DFT results

trigonal Li3YCu8 (No. 156) by r2SCAN -> net spin moment 0.0 μ_B/atom